Q: What does r2SCAN with HSE06 band edges give for O vacancy in Nb2O5 (space group P1) (site 1a at 0.86 0.31 0.41) (remark: further charges may be stable)?
A: The number of unpaired electrons per defect of charge +2 is 0.00 and the number of unpaired electrons per defect of charge +1 is 1.

Task: estimate the r2SCAN+rVV10 with HSE06 band edges result for a Te monovacancy (V_Te) in monoclinic PtTeSe4 (space group C2/m) (remark: further charges may be stable).
Answer: number of unpaired electrons per defect of charge 0 0.00, number of unpaired electrons per defect of charge -1 1 and number of unpaired electrons per defect of charge -2 0.00

Q: What does r2SCAN+rVV10 with HSE06 band edges give for a Sb self-interstitial (Sb_i) in orthorhombic ordered Ga0.2Al0.8Sb (space group Imm2)?
A: The number of unpaired electrons per defect of charge +1 is 0.00, the number of unpaired electrons per defect of charge 0 is 1 and the number of unpaired electrons per defect of charge -1 is 0.00.

Task: estimate the r2SCAN with HSE06 band edges result for antisite La on the W sublattice (La_W) in β-WLa2O6 (space group P212121) (site 4a at 0.04 0.38 0.13) (remark: further charges may be stable).
Answer: number of unpaired electrons per defect of charge +3 0.00, number of unpaired electrons per defect of charge +2 1, number of unpaired electrons per defect of charge +1 0.00, number of unpaired electrons per defect of charge -1 0.00 and number of unpaired electrons per defect of charge -3 0.00

Task: estimate the r2SCAN with HSE06 band edges result for As vacancy in CaMg(AsO4)F (space group C2/c).
Answer: number of unpaired electrons per defect of charge -3 0.00, number of unpaired electrons per defect of charge -4 1 and number of unpaired electrons per defect of charge -5 0.00

Task: estimate the r2SCAN with HSE06 band edges result for Sb on Te's site in BeTe (space group F-43m) (remark: further charges may be stable).
Answer: number of unpaired electrons per defect of charge 0 1 and number of unpaired electrons per defect of charge -1 0.00

Task: estimate the r2SCAN with HSE06 band edges result for antisite Al on the La sublattice (Al_La) in rhombohedral AlLaO3.
Answer: number of unpaired electrons per defect of charge +2 0.00, number of unpaired electrons per defect of charge +1 1, number of unpaired electrons per defect of charge 0 0.00, number of unpaired electrons per defect of charge -1 1 and number of unpaired electrons per defect of charge -2 0.00

Q: What does r2SCAN with HSE06 band edges give for a B substitutional on Zr (B_Zr) in monoclinic ordered Hf0.5Zr0.5O2 (space group P21)?
A: The number of unpaired electrons per defect of charge +3 is 0.00, the number of unpaired electrons per defect of charge +2 is 1, the number of unpaired electrons per defect of charge +1 is 0.00, the number of unpaired electrons per defect of charge 0 is 1 and the number of unpaired electrons per defect of charge -1 is 0.00.

Q: What does r2SCAN with HSE06 band edges give for an Al substitutional on Zn (Al_Zn) in monoclinic RhZnF5 (space group C2/c) (remark: further charges may be stable)?
A: The number of unpaired electrons per defect of charge +1 is 0.00 and the number of unpaired electrons per defect of charge 0 is 1.

Q: What does r2SCAN+rVV10 with HSE06 band edges give for an Al monovacancy (V_Al) in tetragonal AlMg2AgSe4 (space group I-42m) (remark: further charges may be stable)?
A: The number of unpaired electrons per defect of charge +2 is 1, the number of unpaired electrons per defect of charge +1 is 0.00, the number of unpaired electrons per defect of charge 0 is 1, the number of unpaired electrons per defect of charge -1 is 2, the number of unpaired electrons per defect of charge -2 is 1 and the number of unpaired electrons per defect of charge -3 is 0.00.

Task: estimate the r2SCAN with HSE06 band edges result for a Rb monovacancy (V_Rb) in rhombohedral DyRbO2 (space group R-3m) (remark: further charges may be stable).
Answer: number of unpaired electrons per defect of charge 0 1 and number of unpaired electrons per defect of charge -1 0.00

Q: What does r2SCAN+rVV10 with HSE06 band edges give for an Al substitutional on Si (Al_Si) in monoclinic In2Li2SiSe6 (space group Cc)?
A: The number of unpaired electrons per defect of charge +1 is 0.00, the number of unpaired electrons per defect of charge 0 is 1 and the number of unpaired electrons per defect of charge -1 is 0.00.